DFT results

r2SCAN+U predicts that Li2Ni3Al2O8 [P1] (remark: the magnetic order is undecided) has a largest atomic moment of 1.66 μB, a magnetisation of 0.17 T, a size of the spin polarisation at Fermi level of 100 % and a lead of parallel spins over the best other order of -8.2 meV per magnetic atom.

DFT-r2SCAN gives CuZnO2 [P-4m2] a largest atomic moment of 0.64 μB, a magnetisation of 0.26 T and a lead of parallel spins over the best other order of 146 meV per magnetic atom.

DFT-r2SCAN gives YbY2O4Cl [P4/mmm] a largest atomic moment of 0.90 μB, a magnetisation of 0.00 T and a lead of parallel spins over the best other order of -5 meV per magnetic atom.

r2SCAN+U gives Mg2CrO4 [Fd-3m] a largest atomic moment of 1.56 μB, a magnetisation of 0.00 T and a lead of parallel spins over the best other order of -1 meV per magnetic atom.

r2SCAN+U predicts that Li3Fe5O8 [P1] has a largest atomic moment of 3.70 μB, a magnetisation of 0.19 T and a lead of parallel spins over the best other order of -169 meV per magnetic atom.

r2SCAN+rVV10 predicts that AgFeCrS3 [Cm] has a largest atomic moment of 3.06 μB, a magnetisation of 0.32 T and a lead of parallel spins over the best other order of -127 meV per magnetic atom.

DFT-PBE predicts that MnS3 [P6_3/mcm] has a largest atomic moment of 1.81 μB, a magnetisation of 0.00 T, a size of the spin polarisation at Fermi level of 0.0 % and a lead of parallel spins over the best other order of -1 meV per magnetic atom.

r2SCAN+rVV10 gives Mn2TlAsTe [Cmcm] a largest atomic moment of 3.98 μB, a magnetisation of 0.00 T and a lead of parallel spins over the best other order of -408 meV per magnetic atom.

r2SCAN+U gives AgCuNiF6 [R3] a largest atomic moment of 1.63 μB, a magnetisation of 0.00 T and a lead of parallel spins over the best other order of -190 meV per magnetic atom.

DFT-r2SCAN gives Na3Fe4O8 [C2] a largest atomic moment of 3.45 μB, a magnetisation of 0.05 T and a lead of parallel spins over the best other order of -369 meV per magnetic atom.

DFT-r2SCAN predicts that Rb3CuO3 [P-62m] has a largest atomic moment of 0.77 μB, a magnetisation of 0.00 T and a lead of parallel spins over the best other order of -4.9 meV per magnetic atom.

r2SCAN+U gives Bi3Mn2Sb3O14 [R-3m] a largest atomic moment of 4.24 μB, a magnetisation of 0.00 T and a lead of parallel spins over the best other order of -4 meV per magnetic atom.

r2SCAN+rVV10 gives K6MnS4 [P63mc] a largest atomic moment of 4.19 μB, a magnetisation of 0.00 T and a lead of parallel spins over the best other order of -1 meV per magnetic atom.

DFT-r2SCAN gives Fe2V4O13 [P4/m] a largest atomic moment of 3.50 μB, a magnetisation of 0.00 T and a lead of parallel spins over the best other order of -264 meV per magnetic atom.

DFT-r2SCAN predicts that KMn2O4 [P2_1/m] has a largest atomic moment of 3.22 μB, a magnetisation of 0.00 T and a lead of parallel spins over the best other order of -19 meV per magnetic atom.

r2SCAN+U predicts that NbMoO2F4 [C2/m] has a largest atomic moment of 1.64 μB, a magnetisation of 0.00 T and a lead of parallel spins over the best other order of -24 meV per magnetic atom.